Computed values

Crystal; Symmetry; Case; Functional; Remark; Result
orthorhombic CdSn3TeSSe2; Amm2; -; SevenNet-0 (machine-learned potential); -; volume 28.4 Å³ per atom
triclinic Al4Te4BrClI2; P1; -; r2SCAN+D3(BJ); -; lowest optical phonon frequency at Γ (imaginary shown as negative) 27.26 1/cm
CGe2Si2; R3m; -; HSE06; -; density of electronic states g(E) within roughly 0.2 eV on either side of the Fermi level 0.079 states/eV per atom
tetragonal Sr3BaS4; P4/mmm; -; PBEsol; -; θD^el 308.5 K
tetragonal Sr3Sc2Ag2O5Se2; I4/mmm; -; PBEsol; -; volume 16.6 Å³ per atom
trigonal Ga3AlN2P2; P3m1; -; PET-OMat-S (machine-learned potential); -; E_f -0.36 eV/atom
BaMgO2; P4/nmm; -; r2SCAN-L; -; volume 15.0 Å³ per atom
trigonal Hg3Zn5S5Se3; P3m1; -1.2% equibiaxial strain in (0001); SCAN0; -; computed smallest direct gap 1.383 eV
cubic KCs2P; Fm-3m; -; MN15; -; computed VBM–CBM gap 1.68 eV
trigonal GaAl2P2As; P3m1; +2.25% equibiaxial strain in (0001); HSE06; -; computed smallest direct gap 2.085 eV
Ti3MoCu2; P4/mmm; -; PET-OMat-S (machine-learned potential); -; lowest optical phonon frequency at Γ (imaginary shown as negative) 90.09 1/cm
GaScInN3; Imm2; -; mBEEF; -; harmonic average of the effective mass of holes over crystal directions 0.482 m₀
trigonal barium metaphosphate; P-31m; -; r2SCAN+D4; without LO-TO splitting; top zone-centre optical mode 915 1/cm
tetragonal KCuO; I4/mmm; -; DD-r2SCANH; -; computed VBM–CBM gap 3.96 eV
tetragonal Mn2CoZn; P4mm; +1.5% equibiaxial strain in (100); PBEsol; doubtful; volume 11.5 Å³ per atom
rhombohedral Sb4Se3; R-3m; 1 GPa; optPBE-vdW; without LO-TO splitting; top zone-centre optical mode 188 1/cm
B5P2AsSb2; R3m; -; PBEsol; doubtful: the gap is so narrow that the bands may be inverted; harmonic average of the effective mass of holes over crystal directions 0.254 m₀
tetragonal ScAu2Si2; I4/mmm; -; vdW-DF-C09; -; E_f -0.41 eV/atom
tetragonal CrAsSiO; P4/nmm; -; r2SCAN; -; lowest optical phonon frequency at Γ (imaginary shown as negative) 30.82 1/cm
tetragonal Cs2SrMnI4Br2; I4/mmm; -; HSEsol; doubtful; harmonic average of the effective mass of holes over crystal directions 0.662 m₀
Sr2ScTaO6; R-3; -; LDA; -; "ε∞ (isotropic average) 4.762; static refractive index n(0) averaged over directions 2.182; birefringence (ne − no) -0.019"
rhombohedral K3TaSeTe3; R3m; -; HSE06; -; computed smallest direct gap 2.016 eV
orthorhombic Cs2HgClBr3; Immm; ε_biax = +1% in the (100) plane, all other strains zero; DD-r2SCANH; -; computed VBM–CBM gap 3.44 eV
orthorhombic Ti2V2C3N; Cmmm; -; r2SCAN; -; "volumetric mass density 5.449 g/cm3; average nearest-neighbour interatomic distance 2.042 Å; lattice parameter along the a axis 6.019 Å; b-axis length 8.363 Å; unit-cell edge length c 2.999 Å; mean distance between the vanadium site and the 6 closest atoms 2.116 Å"
tetragonal CaZr2Ir2; I4/mmm; +3% equibiaxial strain in (001); HSE06; -; volume 22.9 Å³ per atom
Gd5In; P4/mmm; -; PBEsol; -; E_f -0.16 eV/atom
rhombohedral Pb3SnSe4; R-3m; -; r2SCAN; -; E_f -0.61 eV/atom
tetragonal InBN2; P-4m2; -1.5% equibiaxial strain in (110); PET-MAD-S 1.6 (machine-learned potential); -; "strain energy per atom 5.340 meV per atom; average in-plane normal stress (+ tensile, − compressive) -5.801 GPa"
Pt2AgAu5; I4/mmm; -3% uniaxial strain along [110]; EAM (force field); -; "strain energy per atom 2.647 meV per atom; σ (uniaxial, tension positive) -1.695 GPa"
cubic Sr3CaCl8; Pm-3m; -; PET-OMat-S (machine-learned potential); -; "G_Hill 12.70 GPa; Young's modulus (Voigt–Reuss–Hill average) 34.05 GPa; largest normal-mode wavenumber at the simulation cell's Brillouin-zone center 207.8 1/cm; energy relative to the composition-weighted average of SrCl2 and CaCl2 in their Fm-3m forms 4.744 meV per atom; νH 0.340; longitudinal wave velocity of the polycrystalline aggregate 4.274 km/s"
CsRbLi4AsP; Pmm2; -; PET-MAD-S 1.6+D3(BJ) (machine-learned potential); -; "S-wave velocity of the polycrystalline material 2.232 km/s; θD^el 253.7 K"
Mg2SiGeN4; Pc; -; PBEsol; -; E_f -0.97 eV/atom